Calculated properties

* Cs$_2$PdH$_4$ (No. 139): HSE12s computed smallest direct gap 3.867 eV
* CdZnSnSe$_4$ (No. 82), under biaxial strain of +2% in the (001) plane, other dimensions fixed: PBEsol lowest optical phonon at the zone centre (negative if imaginary) 57.17 cm⁻¹
* Mg$_2$SiGeAs$_4$ (No. 82): r²SCAN bulk modulus 63 GPa
* ScPt2Sn (P4/mmm): HSE06 (remark: without LO-TO splitting) highest zone-center phonon 217 cm⁻¹